First-principles data

Calculations on BaPtSn3 (space group I4mm) with RPA@r2SCAN yield a heat of formation of -0.73 eV/atom.